Calculations on C on As's site in Cd2SnSiAs4 [I-4] with a hydrogen-like model (on r2SCAN+rVV10's band mass) (remark: a hydrogen-like estimate) yield a C defect level depth (deepest level) of 0.02 eV and an EA − EV for C of 0.02 eV.